{"compound": "YScAlIn3Te6", "space_group": "C2", "method": "HSE06", "remark": "doubtful: it includes the strain energy of another functional's geometry", "ΔH_f [eV/atom]": -0.8}
{"compound": "NaTl2CrCl6", "space_group": "P-3m1", "method": "r²SCAN+rVV10", "remark": "doubtful: it includes the strain energy of another functional's geometry", "ΔH_f [eV/atom]": -1.5}
{"compound": "AuAgIn", "space_group": "P4/nmm", "method": "r²SCAN", "ΔH_f [eV/atom]": -0.1}
{"compound": "NbWS2Te2", "space_group": "Cm", "method": "TM", "remark": "doubtful: it includes the strain energy of another functional's geometry", "ΔH_f [eV/atom]": -0.7}
{"compound": "FeCo4", "space_group": "I4/m", "method": "BEEF-vdW", "remark": "doubtful: it includes the strain energy of another functional's geometry", "ΔH_f [eV/atom]": 0.0}
{"compound": "Zr2CrN3", "space_group": "Immm", "method": "r²SCAN+rVV10", "remark": "doubtful: it includes the strain energy of another functional's geometry", "ΔH_f [eV/atom]": -1.6}
{"compound": "TaNb2W2Mo", "space_group": "Amm2", "method": "PBEsol", "ΔH_f [eV/atom]": -0.1}
{"compound": "HfZrCSb", "space_group": "P-3m1", "method": "BEEF-vdW", "remark": "doubtful: it includes the strain energy of another functional's geometry", "ΔH_f [eV/atom]": -0.8}
{"compound": "Ti6Ga2Se", "space_group": "Fm-3m", "method": "TM", "ΔH_f [eV/atom]": -0.3}
{"compound": "BaNiRuGe2", "space_group": "I-4m2", "method": "LDA", "remark": "doubtful: it includes the strain energy of another functional's geometry", "ΔH_f [eV/atom]": -0.5}
{"compound": "BaPtBi3", "space_group": "Pmn21", "method": "SevenNet-l3i5 (machine-learned potential)", "ΔH_f [eV/atom]": -0.5}
{"compound": "Mg2TaN3", "space_group": "C2/c", "method": "HSE06", "ΔH_f [eV/atom]": -1.2}
{"compound": "Ir2Co3Ag", "space_group": "P3m1", "method": "HSE06", "remark": "doubtful: it includes the strain energy of another functional's geometry", "ΔH_f [eV/atom]": 0.1}
{"compound": "In2AlGa5Sb2As6", "space_group": "Fmm2", "method": "PBEsol", "ΔH_f [eV/atom]": -0.2}
{"compound": "La3CuSiSe7", "space_group": "P63", "method": "r²SCAN", "ΔH_f [eV/atom]": -1.7}
{"compound": "BiVO4", "space_group": "C2", "method": "HSE06", "ΔH_f [eV/atom]": -1.9}